## L12 TiPd3(111) surface (space group Pm-3m)
learned potential, on a structure that it relaxed and DFT didn't results
E_ads(C) from an ML potential on its own relaxed geometry without DFT relaxation: 3.45 eV
ML-potential ΔE_ads(CH3) on the ML-relaxed, not DFT-relaxed, structure: 0.43 eV
machine-learning force field (MLFF) ΔE_ads(C) − ΔE_ads(CH3) after MLFF relaxation with no DFT refinement: 3.02 eV

## Rh3In3Ge4(111) surface (space group Im-3m)
learned potential, on a structure that it relaxed and DFT didn't results
E_ads(C) from an ML potential on its own relaxed geometry without DFT relaxation: 3.53 eV
ML-potential ΔE_ads(CH3) on the ML-relaxed, not DFT-relaxed, structure: 0.36 eV
machine-learning force field (MLFF) ΔE_ads(C) − ΔE_ads(CH3) after MLFF relaxation with no DFT refinement: 3.17 eV

## Ho2NiTe2(001) surface (space group P-4m2)
learned potential, on a structure that it relaxed and DFT didn't results
E_ads(C) from an ML potential on its own relaxed geometry without DFT relaxation: 3.46 eV
ML-potential ΔE_ads(CH3) on the ML-relaxed, not DFT-relaxed, structure: -0.03 eV
machine-learning force field (MLFF) ΔE_ads(C) − ΔE_ads(CH3) after MLFF relaxation with no DFT refinement: 3.49 eV

## Mg4Rh7P6 (space group Im-3m), (111) surface
learned potential, on a structure that it relaxed and DFT didn't results
E_ads(C) from an ML potential on its own relaxed geometry without DFT relaxation: 2.81 eV

## Heusler Rh2MnGe (space group Fm-3m), (110) surface
learned potential, on a structure that it relaxed and DFT didn't results
E_ads(C) from an ML potential on its own relaxed geometry without DFT relaxation: 2.62 eV
ML-potential ΔE_ads(CH3) on the ML-relaxed, not DFT-relaxed, structure: 0.61 eV
machine-learning force field (MLFF) ΔE_ads(C) − ΔE_ads(CH3) after MLFF relaxation with no DFT refinement: 2.00 eV

## NdRh2Sb2(001) surface (space group P4/nmm)
learned potential, on a structure that it relaxed and DFT didn't results
E_ads(C) from an ML potential on its own relaxed geometry without DFT relaxation: 3.40 eV
ML-potential ΔE_ads(CH3) on the ML-relaxed, not DFT-relaxed, structure: 0.69 eV
machine-learning force field (MLFF) ΔE_ads(C) − ΔE_ads(CH3) after MLFF relaxation with no DFT refinement: 2.71 eV

## PrCo2Ga7(001) surface (space group I4/mmm)
learned potential, on a structure that it relaxed and DFT didn't results
E_ads(C) from an ML potential on its own relaxed geometry without DFT relaxation: 3.02 eV
ML-potential ΔE_ads(CH3) on the ML-relaxed, not DFT-relaxed, structure: 0.55 eV
machine-learning force field (MLFF) ΔE_ads(C) − ΔE_ads(CH3) after MLFF relaxation with no DFT refinement: 2.47 eV

## Ho2NiPd2Sb2(001) surface (space group P-4m2)
learned potential, on a structure that it relaxed and DFT didn't results
E_ads(C) from an ML potential on its own relaxed geometry without DFT relaxation: 3.35 eV
ML-potential ΔE_ads(CH3) on the ML-relaxed, not DFT-relaxed, structure: 0.31 eV
machine-learning force field (MLFF) ΔE_ads(C) − ΔE_ads(CH3) after MLFF relaxation with no DFT refinement: 3.04 eV

## LaFe2Ge2(001) surface (space group I4/mmm)
learned potential, on a structure that it relaxed and DFT didn't results
E_ads(C) from an ML potential on its own relaxed geometry without DFT relaxation: 1.80 eV
E_ads(O) from an ML potential on its own relaxed geometry without DFT relaxation: -0.73 eV
ΔE_C* − ΔE_O* (ML potential, geometry relaxed by the same potential and not by DFT): 2.54 eV